monoclinic Ca6OSi2 in P21/c, No. 14 was studied in r²SCAN+rVV10, where its volume per atom equals 24.5 Å^3/atom.
Mg4Te3Se in Pmm2 was studied in r²SCAN+rVV10, where its volume per atom equals 31.4 Å^3/atom.